Computed values

an NbOI2-type monolayer of NbOI2, at +2% strain along the halogen-bridged axis with the other axis held, in a form with the cell's two metals shifted opposite ways, on the polar form's lattice by PBEsol (remark: not checked against measurements) => ΔE relative to the polar phase 0.13 meV per 8-atom cell